DFT results

Co2Ni3Cu2(100) (I4mm), 6.1-Å-thick slab by SOGGA -> magnetic moment 0.80 μB per atom
BaCuAs (Cmcm) by vdW-DF -> density of states within about 0.4 eV of the Fermi level 0.147 states/eV per atom
TiW5Al2 (P-4m2) by HSE12s -> density of states within about 0.4 eV of the Fermi level 0.394 states/eV per atom
Ga5N2P2Sb (Cm), neutral Ga monovacancy (VGa) (site 3 of 5), supercell size: 30 atoms by r2SCAN meta-GGA -> density of states within about 0.4 eV of the Fermi level 0.167 states/eV per atom
La2Pd2Pb (P4/mbm), Pt substituting for Pd, 1 in 12 by DFT (PBEsol) -> density of states within about 0.4 eV of the Fermi level 0.598 states/eV per atom
body-centered tetragonal indium metal by r2SCAN meta-GGA -> density of states within about 0.4 eV of the Fermi level 0.398 states/eV per atom
CaMgP2Te3Se3 (P1) by r²SCAN+D3(BJ) -> energy of mixing from CaMgP2Se6 and CaMgP2Te6 in the R3 structure 8.876 meV/atom
KN2O2SF5 (P21/m) by rVV10 -> calculated widest gap near the Fermi level 2.702 eV, calculated gap between filled and empty levels 2.702 eV
YPd7Si2 (I4/mmm), neutral H interstitial (H_i), supercell size: 30 atoms by DFT (PBEsol) -> density of states within about 0.4 eV of the Fermi level 0.278 states/eV per atom
ZrMoN2(010) (Pnma), 4.5-Å-thick slab by DFT (PBEsol) -> surface energy 2.53 J/m²
D03 Cu3Al by LDA (VWN) -> density of states within about 0.4 eV of the Fermi level 0.273 states/eV per atom
Ti2Pt (I4/mmm) by HSE06 hybrid DFT -> density of states within about 0.4 eV of the Fermi level 0.446 states/eV per atom
Cu5Ge (Cmmm), neutral Ge-on-Cu antisite (site 1 of 3), 36-atom cell by HSE06 hybrid DFT -> density of states within about 0.4 eV of the Fermi level 0.221 states/eV per atom
FeCo4Ga5(101) (P4/mmm), 11.1-Å-thick slab by N12 -> work function 3.86 eV
Ti2Au2C(10-11) (R-3m), 10.5-Å-thick slab by AM05 -> calculated band gap 0.00 eV
Rh5Ni (P4/mmm), (110) surface, 7.5 Å film by DFT (PBEsol) -> work function 5.22 eV
MgYAl, (10-10)-oriented film, approximately 9 Å thick by r2SCAN meta-GGA -> density of states within about 0.2 eV of the Fermi level 0.939 states/eV per atom
TiS2 (titanium(IV) sulfide) (I41/amd), Ag replacing Ti (AgTi), substitution level 1/8 by DFT (PBEsol) -> substitution energy 5.49 eV
CsMnBiCl6 (P312), (11-20) surface, 13.7 Å film by r2SCAN meta-GGA -> ionization energy 6.28 eV
In2Au2Sn(010) (P21/m), 4.7-Å-thick slab by HISS+SOC -> density of states within about 0.2 eV of the Fermi level 0.570 states/eV per atom
FeNi5 (Cmmm) by DFT (PBEsol) -> bulk modulus 226 GPa
Sr4MgZnSb3As (Cm) by M06-SX (remark: doubtful: it includes the strain energy of another functional's geometry) -> energy of mixing from Sr4MgZnSb4 and Sr4MgZnAs4 in the Cm structure 2.168 meV/atom
Li2CuRhO4 (P2/m), neutral Li monovacancy (VLi) (6-fold site), 32-atom cell, μi = μi(pure element) by SevenNet-0 (machine-learned potential) -> formation energy 3.17 eV
Zr2Ti3Si4(010) (P21/c), 10.2-Å-thick slab by DFT (PBEsol) -> surface energy 2.61 J/m²